HSE06 gives Ag substituting for Au in delta-AuSn [P63/mmc] (6.25% Ag) a D(E) averaged from about 0.4 eV below to about 0.4 eV above E_F of 0.290 states/eV per atom.
r2SCAN+rVV10 predicts that a substitutional vanadium impurity at the In site in thortveitite-type indium disilicate (1 out of 6) has a cell spin magnetic moment of 2 μ_B and a largest local magnetic moment (spin contribution) of 1.667 μ_B.
HSE06 predicts that a slab cut parallel to the (10-10) plane of Ti₃Nb₃GeSi₂ (approximately 12 Å thick, indexed in the ordered unit cell, with Pt on the outermost Si sites) has a D(E) averaged from about 0.2 eV below to about 0.2 eV above E_F of 0.554 states/eV per atom.
r²SCAN gives a neutral Pt-on-Zr antisite in MgZrPtPd [F-43m] (32-atom cell) a D(E) averaged from about 0.4 eV below to about 0.4 eV above E_F of 0.536 states/eV per atom.
PBEsol gives Pt₂PdGe [#69] a D(E) averaged from about 0.4 eV below to about 0.4 eV above E_F of 0.346 states/eV per atom.
r²SCAN predicts that Mn₂PdPtTe₈ [#12] (remark: doubtful: it includes the strain energy of another functional's geometry) has a ΔE_f of -0.33 eV atom⁻¹.
PBEsol gives Ta₄TiC₅ [#71] a D(E) averaged from about 0.2 eV below to about 0.2 eV above E_F of 0.292 states/eV per atom.
HSE06 predicts that trinickel silicide [#139] has a D(E) averaged from about 0.4 eV below to about 0.4 eV above E_F of 0.549 states/eV per atom.
r²SCAN gives a substitutional Zn impurity at the Cu site (next to 8 Al and 3 Ni) in Ni₂Cu₄Al₉ [#164] (1 out of 12) a cell length a of 4.097 Å, a lattice constant c of 14.70 Å, an average distance from the dopant site to its 11 nearest neighbors of 2.623 Å and a relative change in volume per atom of 0.550 %.
HISS gives a slab cut parallel to the (100) plane of CaAl₂Se₄ (approximately 7 Å thick, indexed in the ordered unit cell, with S on the outermost Se sites) a conduction band minimum below the vacuum level of 2.73 eV.
PBEsol gives MnCo4Ru [Amm2] (remark: doubtful) a ΔE_f of 0.05 eV atom⁻¹.
PET-OMat-S (machine-learned potential) gives ScZr₄In₅ [#123] a lowest zone-center optical phonon frequency (negative if imaginary) of 42.85 1/cm.
HISS+SOC gives TaMoRuCoRh₄ [#38] a D(E) averaged from about 0.4 eV below to about 0.4 eV above E_F of 0.428 states/eV per atom.
PBEsol gives a substitutional As impurity at the O site (site 3 of 3) in InMoO₄F [#12] (1 out of 16) a cell spin magnetic moment of 1 μ_B and a largest local magnetic moment (spin contribution) of 0.385 μ_B.
r2SCAN+D3(BJ) predicts that the (010) surface of copper indium sulfide [#33] (t_film = 15.5 Å) has an ionisation energy of 5.16 eV. Experiment gives CuInS2 (I-42d) an ionisation energy of 5.05 eV.
PBEsol predicts that Mg₄La₂PdPt [#38] has a ΔE_f of -0.59 eV atom⁻¹.